Calculated properties

When the (101) surface of Ti2Pd2InBi (space group I-42d) (ending in half a plane of Pd over TiBi, Pd and TiIn, from the bulk band edges) is calculated with HSE, the electron affinity is 3.68 eV.
We ran r2SCAN with HSE06 band edges on P vacancy in B6P (space group R-3m) and found that its zero phonon line (electron capture at charge 0) is 1.86 eV, its relaxation energy (electron capture at charge 0) is 1.21 eV, its emission peak if radiative (electron capture at charge 0) is 0.65 eV and its emission width at 300 K (electron capture at charge 0) is 0.61 eV.
We ran r2SCAN with HSE06 band edges on La_{Ba} in Ba₂Si₃O₈ (dibarium trisilicate) (space group P2₁) (site 2a at 0.08 0 0.11) (remark: further charges may be stable) and found that its unpaired electrons (charge +1) is 0.00 and its unpaired electrons (charge 0) is 1.
When a self-trapped electron in CsSbH2Cl8 (space group P-1) is calculated with r2SCAN+rVV10, the trapping energy is 0.70 eV, the level below conduction band is 1.52 eV and the distortion energy is 0.82 eV.
We ran r2SCAN+rVV10 with HSE06 band edges on Hᵢ in h-boron nitride (space group P6₃/mmc) (in the growth that favours it most) (remark: The perfect crystal gains by a distortion that a defect or a carrier set off in another calculation, so it is probably unstable at 0 K, and these numbers are for the undistorted form) and found that its formation energy with Fermi level at valence band top (charge +1) is -0.22 eV, its formation energy with Fermi level at valence band top (charge 0) is 3.18 eV and its formation energy with Fermi level at valence band top (charge -1) is 5.40 eV.
We ran r2SCAN+rVV10 with HSE06 band edges on S_{Hg} in ordered Hg₀.₅Cd₀.₅S (space group Pmn2₁) (remark: further charges may be stable) and found that its unpaired electrons (charge +2) is 0.00, its unpaired electrons (charge +1) is 1 and its unpaired electrons (charge 0) is 0.00.
We ran r²SCAN on a neutral Zr vacancy in MgScZr2N4 (space group Imma) (site 4d at 0.25 0.25 0.75, Zr-rich) and found that its unrelaxed formation energy is 6.56 eV and its change of net moment is 0.0 μB.
We ran r²SCAN on a (010)-oriented ordered Sr₀.₇₅Ca₀.₂₅O surface (space group Cmmm) (terminated by SrCaO₂ over Sr₂O₂ and, on the other side, terminated by Sr₂O₂ over SrCaO₂) and found that its mean surface energy is 0.64 J/m², its filled surface states above valence top is 0.17 eV, its empty surface states below conduction bottom is 0.86 eV and its mean tensile surface stress averaged over directions is 1.7 N/m.
We ran r²SCAN on a (101)-oriented CsDyMo₂O₈ surface (space group P2/c) (terminated by O over O and 2 O) (remark: 4f levels left out) and found that its filled surface states above valence top is 0.28 eV and its tensile surface stress averaged over directions is 0.4 N/m.
When a disordered solid solution of Hg₀.₈₆₇V₀.₁₃₃Se (space group F4̄3m) is calculated with r2SCAN+rVV10, the mean nearest neighbour distances (Hg–Se) is 2.67 Å and the mean nearest neighbour distances (V–Se) is 2.48 Å.
We ran r²SCAN on neutral Va_{Zn} in AgZnAsS₃ (space group Cc) (Zn-rich) and found that its defect formation energy is 3.49 eV.
We ran HSE on Va_{Ga}-mediated Sc_{Ga} diffusion in zinc-blende gallium(III) arsenide (charge state -3) and found that its migration barrier (in all three dimensions) is 2.07 eV and its top of the highest hop in which the guest moves is 0.43 eV.